DFT results

[r²SCAN] Ag4CuTe3Se8 (C2/m): mean Bader basin volume (Ag) = 20.1 Å³, mean Bader basin volume (Cu) = 13.6 Å³, mean Bader basin volume (Te) = 25.5 Å³, mean Bader basin volume (Se) = 25.2 Å³
[HSE] Cd2Pd3O8 (R-3m): calculated band gap = 2.6 eV
[r2SCAN+U] AgMgCo2F8 (Amm2): mean Bader basin volume (Ag) = 15.3 Å³, mean Bader basin volume (Mg) = 4.5 Å³, mean Bader basin volume (Co) = 9.3 Å³, mean Bader basin volume (F) = 13.5 Å³
[r²SCAN] CaRh3O4 (Pm-3n): reflectance (450 nm) = 28 %, reflectance (550 nm) = 30 %, reflectance (633 nm) = 31 %, reflectance (650 nm) = 33 %
[r²SCAN] CaMg4Sn3 (P4/mmm): nearest neighbours (Sn–Sn) = 2.82 Å, nearest neighbours (Mg–Sn) = 2.87 Å, nearest neighbours (Ca–Sn) = 3.63 Å
[r2SCAN+rVV10] C9H14O4S (P-1): mean Bader charge (C) = 0.11 e, mean Bader charge (H) = 0.07 e, mean Bader charge (O) = -1.30 e, mean Bader charge (S) = 3.26 e
[r²SCAN] MnCo3Pt12 (P4/mmm): sizes of spin moments (with spin-orbit coupling, Mn) = 4.07 μB, sizes of spin moments (with spin-orbit coupling, Co) = 2.30 μB, sizes of spin moments (with spin-orbit coupling, Pt) = 0.25 μB, net spin moment (with spin-orbit coupling) = 13.53 μB per formula unit
[r²SCAN] Na3Sc2InSe6 (C2/m): electron density of states mass = 1.6 m_e, effective density of conduction states at 300 K = 5.1e+19 per cm³, distance to the next conduction band = 0.76 eV, hole mass = 0.90 m_e, hole density of states mass = 1.9 m_e, effective density of valence states at 300 K = 6.5e+19 per cm³
[r²SCAN] AgCuGeSe3 (Cc): electrons per atom (filled shells, Ge 4p) = 2.2, electrons per atom (filled shells, Se 4p) = 4.6, band centre from the valence band top (filled shells, Se 4p) = -3.64 eV
[r²SCAN] TiPd6Zn5 (P2/m): states at the Fermi level = 0.34 per eV per atom
[r²SCAN] La2Ga5Al3 (Ibam): unscreened plasma energy of free electrons = 3.78 eV, least unscreened plasma energy over polarisations = 2.92 eV, lowest plasmon = 13.44 eV, plasmonic quality −ε1/ε2 at 633 nm = 0.21, sunlight absorbed by an opaque piece = 34 %, daylight through a 10 nm film = 16 %
[r²SCAN] RbGd2CuSeS3 (Cmcm): Neel temperature = 8.8 K, mean field temperature = 14 K, Curie Weiss temperature = -18 K, magnon bandwidth = 1.1 meV, fastest magnon speed = 0.55 km/s, slowest magnon speed = 0.35 km/s
[r2SCAN+U+rVV10] Cr3H9S2O15 (P1): hole mass (at 10° from [1−10]) = 36 m_e, hole mass (at 15° from the normal to the ab plane) = 41 m_e
[r²SCAN] MnRh4Ga5 (P4/mmm): colour CIELAB (L*) = 74, colour CIELAB (a*) = 1, colour CIELAB (b*) = 0.00, colour CIELAB (C*) = 1
[r²SCAN] CaAu10Ga2 (Fmmm): quadrupole coupling size (Ga) = 11.7 MHz, highest NQR line (Ga) = 5.91 MHz
[r²SCAN] Sc4Co2IrCu (R-3m): elastic constant (C11) = 188 GPa, elastic constant (C12) = 69.7 GPa, elastic constant (C13) = 68.1 GPa, elastic constant (C33) = 193 GPa, elastic constant (C44) = 58.4 GPa, elastic constant (C14) = -2.8 GPa